Computed values

Crystal & Space group & Method & Result \\
\hline
Cr$_9$Ag$_2$CuO$_{16}$ & P$\bar{4}$m2 & PBE+U & maximum local spin moment 3.120 μ_B \\
TaP & P63/mmc & r2SCAN+rVV10 & near-Fermi-level density of states (DOS, window half-width ≈ 0.2 eV) 0.351 states/eV per atom; ⟨v$_F$⟩ 3.958 10⁵ m/s \\